{"compound": "4H-silicon carbide", "system": "Alᵢ, 4H phase, 1 × 10^20 cm^-3 of defects with charge +1, ignoring scattering by free carriers, mean over crystal directions", "method": "r2SCAN + T-matrix and Boltzmann transport", "remark": "this method missed its lab check on dopants that give free carriers; the defect's scattering is probably a little low", "decrease in the lattice contribution to the thermal conductivity at 300 K [%]": 52, "excess thermal resistivity at 300 K [m K/kW]": 2.5}
{"compound": "rutile SnO2", "space_group": "P42/mnm", "system": "P on O's site, charge +3, P relaxed off the site, like an interstitial beside a vacancy, no free-carrier scattering, 1e20 defects/cm³, averaged over directions", "method": "r2SCAN + T-matrix and Boltzmann transport", "remark": "this method missed its lab check on dopants that give free carriers; the defect's scattering is probably a little low", "decrease in the lattice contribution to the thermal conductivity at 300 K [%]": 57, "excess thermal resistivity at 300 K [m K/kW]": 28}
{"compound": "carbon (C)", "space_group": "Fd-3m", "system": "Mo_C, charge state +2, off-center Mo, free-carrier scattering neglected, defect concentration 1×10²⁰ cm⁻³", "method": "PBEsol (partly with r2SCAN force constants) + T-matrix and Boltzmann transport", "remark": "the same calculation in r2SCAN missed its lab check on dopants that give free carriers; from a small supercell, whose images affect the defect strongly", "decrease in the lattice contribution to the thermal conductivity at 300 K [%]": 83, "excess thermal resistivity at 300 K [m K/kW]": 2.1}
{"compound": "indium phosphide (InP)", "system": "Ba_In, charge -1, defect conc. 1E20 cm-3, w/o free-carrier scattering", "method": "r2SCAN + T-matrix and Boltzmann transport", "remark": "this method missed its lab check on dopants that give free carriers; the defect's scattering is probably a little low; rough, as an atom is too loosely held to be harmonic; its structure depends on the supercell's size", "decrease in the lattice contribution to the thermal conductivity at 300 K [%]": 72, "excess thermal resistivity at 300 K [m K/kW]": 40}
{"compound": "beta-Ga2O3", "space_group": "C2/m", "system": "Pb on Ga's site, octahedral Ga site, charge +1, no free-carrier scattering, 1e20 defects/cm³, averaged over directions", "method": "HSE06 (partly with r2SCAN force constants) + T-matrix and Boltzmann transport", "remark": "the same calculation in r2SCAN missed its lab check on dopants that give free carriers; the defect's scattering is probably a little low; probably a little high, from the phonon mesh", "decrease in the lattice contribution to the thermal conductivity at 300 K [%]": 22, "excess thermal resistivity at 300 K [m K/kW]": 17}
{"compound": "indium gallium zinc oxide (ZnInGaO₄)", "space_group": "R3m", "system": "Rh_In, ordered structure, neutral defects, concentration 1 × 10²⁰ cm⁻³, directionally averaged", "method": "r2SCAN + T-matrix and Boltzmann transport", "remark": "this method missed its lab check; the real, disordered material conducts heat much less well; probably a little high, from the phonon mesh", "decrease in the lattice contribution to the thermal conductivity at 300 K [%]": 4.7, "excess thermal resistivity at 300 K [m K/kW]": 2.1}
{"compound": "cubic aluminum phosphide", "system": "Cr_Al, q = +1, S = 2/2, without phonon–carrier scattering, n_def = 1×10²⁰ cm⁻³", "method": "r2SCAN + T-matrix and Boltzmann transport", "remark": "this method missed its lab check on dopants that give free carriers; the defect's scattering is probably a little low; leaves out scattering by the defect's spin or reorientation", "decrease in the lattice contribution to the thermal conductivity at 300 K [%]": 37, "excess thermal resistivity at 300 K [m K/kW]": 5.5}
{"compound": "monoclinic hafnium oxide", "system": "Se_O, 3-fold coordinated O site, q = 0, Se off-center after relaxation, defect density 1e20 cm⁻³, orientational average", "method": "r2SCAN + T-matrix and Boltzmann transport", "remark": "this method missed its lab check; the host's anharmonic force constants fit less well than usual", "decrease in the lattice contribution to the thermal conductivity at 300 K [%]": 21, "excess thermal resistivity at 300 K [m K/kW]": 20}
{"compound": "alpha-alumina", "space_group": "R-3c", "system": "Cr_Al, 1 × 10^20 defects per cm^3, each with charge -1 and 4 unpaired electrons, no scattering by free carriers, mean over crystal directions", "method": "r2SCAN + T-matrix and Boltzmann transport", "remark": "this method missed its lab check on dopants that give free carriers; the defect's scattering is probably a little low; leaves out scattering by the defect's spin or reorientation", "decrease in the lattice contribution to the thermal conductivity at 300 K [%]": 27, "excess thermal resistivity at 300 K [m K/kW]": 9.4}